Calculated properties

crystal, symmetry, case, functional, atomic volume [Å³ per atom]
La₂ScAlO₆ (lanthanum scandium aluminum oxide), P4/mmm, at 4.5 GPa, GGA-PBEsol, 11.6
GaB2P3, Cmc21, -1.2% biaxial strain in the (100) plane, GGA-PBEsol, 13.9